Computed values

r²SCAN gives RbCeGa8 [Cmmm] a crystallographic density D_x of 6.18 g cm⁻³, an energy relative to competing phases of 14 meV per atom and a cohesive energy of the solid of 3.08 eV/atom.
r²SCAN predicts that TmOBr [P4/mmm] (remark: 4f levels left out) has a theoretical energy gap of 0.7 eV.
GGA-PBE gives F₆RbTa [Fm3̄m, #225] a net spin moment of 0.0 μB per atom.
r²SCAN+rVV10 gives CrAsTe3 [C2/m] a crystallographic density D_x of 6.19 g cm⁻³ and a cohesive energy of the solid of 3.11 eV/atom.
r²SCAN predicts that TlCuHfSe3 [Cmcm] has a net spin moment of 0.0 μB per atom.
r²SCAN gives Fe2Sc2Mo2O13 [P312] (remark: the magnetic order is undecided) a maximum atomic magnetic moment μ_max of 3.76 μ_B, a saturation magnetisation μ_0M_s of 0.09 T and an energy advantage of parallel spin alignment over the best alternative arrangement of -56 meV per magnetic atom.
r²SCAN gives CaP₂Pd₃ [P3̄m1, #164] a volume per atom of 17 Å^3/atom.
r²SCAN+rVV10 gives C₄ILa₃N₈ [P2₁/m, #11] a bulk modulus K of 43 GPa.
When FeF3 (D0_12, R-3c) is measured, the density is 3.52 g/cm³. r²SCAN+U predicts that FeF3 [Fd-3m] has a crystallographic density D_x of 2.69 g cm⁻³ and an energy relative to competing phases of 31 meV per atom.
the learned potential PET-OMATPES, at its own relaxed structure and not DFT's gives LiMnO3H3 [R3c] a volume after relaxation with a machine learning potential of 7.75 Å^3/atom, a formation energy ΔE_f with structures relaxed and evaluated by a machine-learned interatomic potential of -1.466 eV/atom and an energy relative to competing phases from a machine-learning potential at its own optimized geometries of 43 meV per atom.
optB86b-vdW predicts that ClOTl [P4/nmm, #129] has a volume per atom of 17 Å^3/atom.
r²SCAN gives LuMnSi₂ [I4₁/amd, #141] a volume per atom of 16 Å^3/atom.
spin-polarised G0W0@r²SCAN (with PBEsol+U's spin-orbit coupling added) predicts that MgMnO₆P₂ [P312, #149] (start: r²SCAN) has a r2SCAN+G0W0 band gap with SOC of 7.03 eV, a CBM exchange splitting Δ_ex (G₀W₀/r²SCAN + SOC) of 0.00 eV and a r2SCAN+G0W0+SOC separation between the conduction band edge and the lowest unoccupied d state of 0.00 eV.
r²SCAN gives (H3O)HSO4 [P-1] a net spin moment of 0.0 μB per atom.
r²SCAN+U gives FeMg₂O₆Tc [R3, #146] a volume per atom of 10 Å^3/atom.
r²SCAN+rVV10 predicts that Ba₂Cl₆Mg [P2₁/c, #14] has a heat of formation of -2.8 eV/atom.